DFT results

| compound | system | method | remark | energy of the transition state less that on the clean surface, both relative to the gas [eV] |
|---|---|---|---|---|
| dissociation step N2H4(ad) → 2 NH2(ad) on Ir(111) initially covered with 1.9 × 10¹⁴ acac per cm² | 1.61 nm² cell, acac: acetylacetonate | RPBE//rev-vdW-DF2 | the clean surface's cell may differ in width | 0.10 |
| reaction CH3CH2I* → CH2CH2I* + H* on Ru(0001) precovered with 0.6 p-cymene per nm² | 1.59 nm² cell, cymene: p-cymene | RPBE//rev-vdW-DF2 | the saddle is mainly another motion than the bond's breaking; a reactant or product has no intact minimum; the clean surface's cell may differ in width; the clean surface's value is doubtful; further bonds break past the saddle | 0.19 |
| the reaction (CH3)3CNH2* → CH3C(CH2)(CH3)NH2* + H* on Rh(111) precovered with 2.5 Me-amd per nm² | 1.57 nm² cell, Me-amd: N,N'-dimethylacetamidinate | optB88-vdW//rev-vdW-DF2 | the same calculation in rev-vdW-DF2 missed its lab check on clean surfaces' barriers; the clean surface's cell may differ in width | 0.35 |